compound	space group	system	theory	remark	theoretical direct gap Eg,dir [eV]
hexagonal GST-147	P-3m1	+6.75% [11-20]/[1-100] shear strain	B1WC	doubtful	0.454
monoclinic MgBeZn4S6	Cm	-	GW (G0W0 from HSE06)	-	4.515